Within optB88-vdW//r2SCAN+rVV10, the reaction Ru(dmbd)(CO)3 → Ru(dmbd)(CO)2* + CO* (Ru(dmbd)(CO)3 = tricarbonyl(2,3-dimethylbutadiene)ruthenium) at a full inhibitor layer of pyridine (bound by pyridine → pyridine*; 2.5 per nm²) on bare Ru(0001) (1.57 nm² cell) (remark: not checked against measurements; other bonds change too; the inhibitors move aside, over an unknown barrier; the top may be a constrained point on the way into the layer) is found to have an ETS − E(separated reactants) of 0.59 eV.
Within r2SCAN+rVV10, wurtzite AlN with Zn on 12.5% of the cation sites and Mo on 4.17% of the cation sites (stress-free, one quasi-random Al40Zn6Mo2N48 cell) (remark: this method missed its lab check; the gap is narrow, which makes responses unsure) is found to have a square of the thickness-mode electromechanical coupling factor kt of 6.9 %.